Simulation summary

According to GGA-PBE, a (11-20) slab of PtSeTe in P3m1 (9.8 Å film) (remark: doubtful: it includes the strain energy of another functional's geometry) has a surface energy per unit area of 0.79 J m-2.
At the SevenNet-l3i5 (machine-learned potential) level, Pb4SnSe5 in R-3m shows a heat of formation of -0.54 eV atom⁻¹.
According to revPBE, Cd_Li in ScLiSn in F-43m (1 in 8) (remark: doubtful: it includes the strain energy of another functional's geometry) has a ΔE_sub of 0.40 eV.
According to GGA-PBE, the (110) surface of TiCoCuAl in P4mm (5.9 Å film) has a theoretical bandgap of 0.00 eV.
According to HSE06@PBE, a (11-20) slab of Cd2MgS3 in P3m1 (6.1 Å film) has a theoretical bandgap of 3.15 eV.
According to HSE06+D3(BJ), a (11-20) slab of Sr2AgAuBi2 in P-6m2 (9.8 Å film) has a theoretical minimum direct band gap of 0.657 eV.
At the GGA-PBEsol level, P_O (next to 2 Al and 1 Sc) in GaScAl2O6 in Imm2 (1 in 24) shows a total spin moment per cell of 1.001 μB and a largest local spin magnetic moment μ_spin of 0.267 μB.
At the GGA-PBEsol level, Mn8Ru4SiGe3 in P-43m (remark: doubtful) shows an atomic volume of 12.2 Å3/atom.
According to GGA-PBEsol, a (11-20) slab of ordered AlP0.5Sb0.5 in P3m1 (12.3 Å film) has an ionization potential (IP) of 4.83 eV.
At the GGA-PBE level, a (010) slab of SnSi2Ge3 in Imm2 (12.1 Å film, hydrogen-capped) shows a conduction band minimum below the vacuum level of 3.34 eV.
At the r2SCAN+D3(BJ)-ATM level, GaB5Sb3As3 in Cm (remark: doubtful: it includes the strain energy of another functional's geometry) shows a heat of formation of 0.21 eV atom⁻¹.
At the GGA-PBE level, Ga_Sb (site 2 of 2) in Au3Sb4Sn2 in P-3m1 (25% Ga) shows an electronic density of states near the Fermi level (within about 0.4 eV) of 0.399 states/eV per atom.
At the GGA-PBEsol level, the (110) surface of Mn2NiZn in P4/mmm (8.2 Å film) shows a total magnetic moment per atom of 1.96 μB/atom.
In experiments on ZnO (P63mc), the band gap is 3.2 eV (bulk). At the PBE0@PBE level, wurtzite ZnO in P63mc shows a theoretical largest eigenvalue gap in the neighborhood of the Fermi level of 3.196 eV and a theoretical ε(lowest unoccupied) − ε(highest occupied) of 3.196 eV.
According to PW91, CoNiSi2 in Pmn2_1 has an electronic density of states near the Fermi level (within about 0.2 eV) of 0.352 states/eV per atom.
According to GGA-PBEsol, a (010) slab of ZrTiNbN3 in Imm2 (4.4 Å film) has a surface energy per unit area of 1.50 J m-2.
According to GGA-PBEsol, a (10-10) slab of delta′-NbN in P6_3/mmc (5.1 Å film) has an average distance from each atom to its closest neighbor of 2.117 angstrom, a film thickness (nucleus to nucleus) of 3.786 angstrom and a minimum interatomic distance of 2.101 angstrom.
According to GGA-PBEsol, Si_Pt× in PtSi4 in P4/nbm (40-atom cell, Si-rich) (remark: doubtful: it includes the strain energy of another functional's geometry) has an E_form of 2.11 eV.
According to LDA, a two-dimensional (2D) nanosheet of TiHf2S6 has a conduction band minimum below the vacuum level of 5.80 eV.
Measurements on Ge (diamond, Fd-3m) find a density of 5.3267 g/cm³ (300 K). At the GGA-PBE level, Ge in Cmcm shows a lattice parameter a of 4.075 angstrom, a b lattice parameter of 7.027 angstrom, a c-axis length of 6.694 angstrom, a mass density of 5.033 g/cm³, an average distance from each atom to its closest neighbor of 2.493 angstrom and an average nearest-neighbor distance around Ge (CN = 4) of 2.497 angstrom.
According to LDA, a (110) slab of NaAlAsI in Fmmm (8.8 Å film) has a theoretical minimum direct band gap of 0.600 eV.
According to GGA-PBE, a (001) slab of ordered Si0.5Ge0.5 in Pnma (6.8 Å film, hydrogen-capped) has an ionization potential (IP) of 4.56 eV.
According to GGA-PBEsol, a (100) slab of SbVTe4 in Pmn2_1 (3.6 Å film) has an ionization potential (IP) of 5.02 eV.
At the PBE+D3(BJ) level, a sheet of TiS2 in P-3m1 (2 layers) shows a cleaving energy of 0.56 J m-2.
According to LDA, a sheet of BN in P-6m2 (1 layer) has a cleaving energy of 0.16 J m-2.
According to r²SCAN, S_As (site 1 of 4) in ordered AlAs0.8Sb0.2 in Cm (1 in 12) has a theoretical largest eigenvalue gap in the neighborhood of the Fermi level of 0.650 eV and a theoretical ε(lowest unoccupied) − ε(highest occupied) of 0.000 eV.
At the GGA-PBE level, V_Cu× in Cu2InAlO4 in P-3m1 (32-atom cell, from the pure elements) (remark: doubtful: it includes the strain energy of another functional's geometry) shows an E_form of 1.00 eV.
According to GGA-PBE, NaLiGa2Te4 in I-4 has a hole effective mass (harmonic mean over directions) of 0.392 m_0.
According to rigid-ion Morse (force field), ZnNi3O4 in Pm-3m (remark: not the ground state) has a Hill-averaged shear modulus GH of 116.4 GPa, a Hill Young's modulus EH of 291.0 GPa, a highest zone-center phonon frequency of the computed cell of 677.2 cm⁻¹, a ΔH_mix relative to NiO (Fm-3m) and ZnO (Fm-3m) of 0.236 meV per atom, a Poisson's ratio (Hill) of 0.250 and a polycrystalline longitudinal elastic wave velocity vl of 7.104 km/s.
According to MACE-MPA-0 (machine-learned potential), Cs2NaTaS4 in Fddd has a heat of formation of -1.26 eV atom⁻¹.
At the GGA-PBEsol level, Hf_Si× (next to 6 Hf and 2 Si) in ZrSi2-type HfSi2 (30-atom cell, Si-rich) shows an E_form of 3.29 eV.
At the GGA-PBEsol level, V_Ga× (site 4 of 4) in ordered GaP0.5As0.5 in P2 (32-atom cell) shows an average outward displacement of the defect's nearest neighbors of -0.252 angstrom and a displacement d_max of the most displaced host atom of 0.351 angstrom.